DFT results

1. ThEuF6 [Cmme]: r2SCAN electron effective mass mn* (density of states) 18 mₑ, effective density of states in the conduction band at 300 K 1.9e+21 cm⁻³, splitting between the lowest CB and the next like-spin CB 0.02 eV, opposite-spin CB edge relative to the overall CB minimum 0.00 eV, VB1–VB2 splitting in the spin channel of the VBM 0.00 eV
2. ZnSr2AsP [Cmc21]: r2SCAN+rVV10 electron effective mass mn* (density of states) 0.22 mₑ, effective density of states in the conduction band at 300 K 2.5e+18 cm⁻³, energy separation between the two lowest conduction bands 0.63 eV, hole eff. mass 0.43 mₑ, hole density-of-states effective mass 0.53 mₑ, VB effective density of states at 300 K 9.7e+18 cm⁻³
3. PaMgSrN3 [P21/m]: r2SCAN electron effective mass mn* (density of states) 5.3 mₑ, effective density of states in the conduction band at 300 K 3.1e+20 cm⁻³, energy separation between the two lowest conduction bands 0.00 eV, hole eff. mass 2.1 mₑ, hole density-of-states effective mass 6.8 mₑ, VB effective density of states at 300 K 4.5e+20 cm⁻³
4. MoZn3N4 [Pmn21]: r2SCAN electron effective mass mn* (density of states) 4.0 mₑ, effective density of states in the conduction band at 300 K 2e+20 cm⁻³, energy separation between the two lowest conduction bands 0.00 eV, hole eff. mass 1.7 mₑ, hole density-of-states effective mass 1.6 mₑ, VB effective density of states at 300 K 5e+19 cm⁻³
5. ZrMgLa2O6 [R-3]: r2SCAN electron effective mass mn* (density of states) 6.5 mₑ, effective density of states in the conduction band at 300 K 4.2e+20 cm⁻³, energy separation between the two lowest conduction bands 0.12 eV, hole eff. mass 1.9 mₑ, hole density-of-states effective mass 2.1 mₑ, VB effective density of states at 300 K 7.8e+19 cm⁻³
6. Bi2ZnK2Rb2 [R-3m]: r2SCAN+rVV10 electron effective mass mn* (density of states) 0.21 mₑ, effective density of states in the conduction band at 300 K 2.4e+18 cm⁻³, energy separation between the two lowest conduction bands 1.68 eV, hole eff. mass 2.3 mₑ, hole density-of-states effective mass 6.1 mₑ, VB effective density of states at 300 K 3.8e+20 cm⁻³
7. Gd2Ba3O5Br2 [I4/mmm]: r2SCAN electron effective mass mn* (density of states) 0.78 mₑ, effective density of states in the conduction band at 300 K 1.7e+19 cm⁻³, splitting between the lowest CB and the next like-spin CB 0.18 eV, hole eff. mass 1.7 mₑ, hole density-of-states effective mass 6.5 mₑ, VB effective density of states at 300 K 4.2e+20 cm⁻³
8. RhAs2 [P21/c]: r2SCAN electron effective mass mn* (density of states) 1.4 mₑ, effective density of states in the conduction band at 300 K 4.1e+19 cm⁻³, energy separation between the two lowest conduction bands 0.00 eV, hole eff. mass 0.47 mₑ, hole density-of-states effective mass 0.72 mₑ, VB effective density of states at 300 K 1.5e+19 cm⁻³
9. TlNp2Br6 [C2/m]: r2SCAN+rVV10 electron effective mass mn* (density of states) 6.0 mₑ, effective density of states in the conduction band at 300 K 3.7e+20 cm⁻³, splitting between the lowest CB and the next like-spin CB 0.11 eV, opposite-spin CB edge relative to the overall CB minimum 0.74 eV, hole eff. mass 2.8 mₑ, hole density-of-states effective mass 3.8 mₑ
10. GeSb4Se7 [P-3m1]: r2SCAN+rVV10 electron effective mass mn* (density of states) 0.17 mₑ, effective density of states in the conduction band at 300 K 1.8e+18 cm⁻³, energy separation between the two lowest conduction bands 0.11 eV, hole eff. mass 0.24 mₑ, hole density-of-states effective mass 0.21 mₑ, VB effective density of states at 300 K 2.5e+18 cm⁻³
11. PaCaNaO4 [Imma]: r2SCAN electron effective mass mn* (density of states) 9.6 mₑ, effective density of states in the conduction band at 300 K 7.4e+20 cm⁻³, energy separation between the two lowest conduction bands 0.18 eV, hole eff. mass 3.9 mₑ, hole density-of-states effective mass 5.8 mₑ, VB effective density of states at 300 K 3.5e+20 cm⁻³
12. ScYGdSbO7 [Imma]: r2SCAN electron effective mass mn* (density of states) 0.59 mₑ, effective density of states in the conduction band at 300 K 1.1e+19 cm⁻³, splitting between the lowest CB and the next like-spin CB 0.66 eV, hole eff. mass 1.3 mₑ, hole density-of-states effective mass 1.6 mₑ, VB effective density of states at 300 K 5.2e+19 cm⁻³